First-principles data

PBEsol gives Fe4Ni in I4/m a N(E) within ~0.2 eV of E_F of 1.033 states/eV per atom, a spin polarisation in the vicinity of the Fermi level of -36.02 % and a maximum site-projected spin moment of 2.478 Bohr magnetons.
PBE predicts that the (101̄0) face of TaMoN₂ in P3̄m1, No. 164 (5.0 Å thick) (remark: doubtful) has a N(E) within ~0.2 eV of E_F of 0.347 states/eV per atom.
PBE gives the (010) face of Ag₃O₄ (trisilver tetroxide) in P2₁/c, No. 14 (13.9 Å thick) a N(E) within ~0.2 eV of E_F of 0.621 states/eV per atom.
PW91 gives WMoO4 in Cmmm a N(E) within ~0.2 eV of E_F of 0.292 states/eV per atom.
PBEsol gives ordered FeSe₀.₅Te₀.₅ in Pmmn, No. 59 a N(E) within ~0.2 eV of E_F of 0.990 states/eV per atom, a spin polarisation in the vicinity of the Fermi level of -22.53 % and a maximum site-projected spin moment of 1.612 Bohr magnetons.
r2SCAN predicts that the (111) face of L12 AuCu₃ in Pm3̄m, No. 221 (6.4 Å thick) (remark: doubtful) has a N(E) within ~0.2 eV of E_F of 0.481 states/eV per atom.
PBEsol predicts that the (001) surface of MnP-type PdSi in Pnma (18.3 Å film) has a N(E) within ~0.2 eV of E_F of 0.337 states/eV per atom.
RPBE predicts that HfTe₂ (hafnium(IV) telluride) in P3̄m1, No. 164 has a N(E) within ~0.2 eV of E_F of 0.287 states/eV per atom and a Fermi velocity averaged over the Fermi surface of 5.050 10⁵ m/s.
PBE gives LaIrNiAs₂ in P4/nmm, No. 129 a N(E) within ~0.2 eV of E_F of 0.525 states/eV per atom.
r2SCAN predicts that the (101) face of LaRu₂P₂ in I4/mmm, No. 139 (3.8 Å thick) has a N(E) within ~0.2 eV of E_F of 1.139 states/eV per atom.
AM05 predicts that the (0001) face of D019 Zr₃Al (10.0 Å thick) has a N(E) within ~0.2 eV of E_F of 1.494 states/eV per atom.
PBE gives the (110) surface of AgSn2 in I4/mmm (9.1 Å film) (remark: doubtful) a N(E) within ~0.2 eV of E_F of 0.546 states/eV per atom.
r2SCAN gives a (0001)-cut slab of TaMo₄ (~14 Å thick ({111} of the parent cubic lattice), outermost Mo replaced by W) a N(E) within ~0.2 eV of E_F of 0.636 states/eV per atom.
PBE+D3(BJ) gives a 2D sheet of MoReS₂Te₂ in Cm, No. 8 (number of layers: 2) a N(E) within ~0.2 eV of E_F of 0.429 states/eV per atom.
r2SCAN gives the (010) face of CoNiGeSi in Pmn2₁, No. 31 (15.8 Å thick) a N(E) within ~0.2 eV of E_F of 0.529 states/eV per atom.
PW91 gives the (110) face of Pt2Mo-type VNi₂ in Immm, No. 71 (10.3 Å thick) a N(E) within ~0.2 eV of E_F of 0.983 states/eV per atom.
LDA predicts that the (112̄0) face of PdAuSn₂ in P3̄m1, No. 164 (6.2 Å thick) (remark: doubtful) has a N(E) within ~0.2 eV of E_F of 0.431 states/eV per atom.
PBEsol gives the (010) face of FeCu₄Al₅ in C2/m, No. 12 (4.0 Å thick) a N(E) within ~0.2 eV of E_F of 0.574 states/eV per atom, a spin polarisation in the vicinity of the Fermi level of -14.46 % and a maximum site-projected spin moment of 1.757 Bohr magnetons.
LDA predicts that the (100) face of RuPdGeSi in P2₁, No. 4 (14.4 Å thick) has a N(E) within ~0.2 eV of E_F of 0.319 states/eV per atom.
r2SCAN gives the (100) face of ordered TiSi₀.₅Ge₀.₅ in Pmn2₁, No. 31 (5.5 Å thick) a N(E) within ~0.2 eV of E_F of 0.448 states/eV per atom.
PBE predicts that the (110) face of WMoN in I4₁md, No. 109 (4.5 Å thick) has a N(E) within ~0.2 eV of E_F of 0.992 states/eV per atom.
PBE predicts that Ru₂CoSn in Fm3̄m, No. 225 has a N(E) within ~0.2 eV of E_F of 1.607 states/eV per atom, a Fermi velocity averaged over the Fermi surface of 2.019 10⁵ m/s, a spin polarisation in the vicinity of the Fermi level of -23.05 % and a maximum site-projected spin moment of 1.810 Bohr magnetons.
PBE predicts that a (001)-cut slab of Cr (chromium metal) (thickness ≈ 10 Å, Fe substituted for the outermost Cr) (remark: doubtful) has a N(E) within ~0.2 eV of E_F of 0.958 states/eV per atom, a spin polarisation in the vicinity of the Fermi level of -25.20 % and a maximum site-projected spin moment of 2.571 Bohr magnetons.
PBE predicts that the (110) face of TaReS₂Te₂ in Imm2, No. 44 (5.1 Å thick) has a N(E) within ~0.2 eV of E_F of 0.722 states/eV per atom.
vdW-DF-cx gives the (001) face of Zr₂N in P4₂/mnm, No. 136 (8.2 Å thick) a N(E) within ~0.2 eV of E_F of 0.955 states/eV per atom.
BLYP predicts that a (112̄0)-cut slab of TiS (titanium(II) sulfide) (thickness ≈ 8 Å, O substituted for the outermost S) (remark: doubtful) has a N(E) within ~0.2 eV of E_F of 0.488 states/eV per atom.
BLYP gives the (10-10) surface of HfTi2N3 in P-3m1 (10.6 Å film) a N(E) within ~0.2 eV of E_F of 0.454 states/eV per atom.
PBE gives the (010) face of TiSi (titanium monosilicide) in Cmmm, No. 65 (12.6 Å thick) a N(E) within ~0.2 eV of E_F of 0.689 states/eV per atom.
PBEsol predicts that the (112̄0) face of TiCrC₂ in R3̄m, No. 166 (5.9 Å thick) (remark: doubtful) has a N(E) within ~0.2 eV of E_F of 0.582 states/eV per atom.
PBEsol predicts that the (101̄1) face of 3R-calcium disilicide in R3̄m, No. 166 (12.9 Å thick) has a N(E) within ~0.2 eV of E_F of 0.418 states/eV per atom.
r2SCAN+SOC predicts that the (110) face of bcc molybdenum (11.2 Å thick) has a N(E) within ~0.2 eV of E_F of 0.728 states/eV per atom.
LDA gives the (001) face of anti-rutile dititanium nitride (7.5 Å thick) a N(E) within ~0.2 eV of E_F of 0.890 states/eV per atom.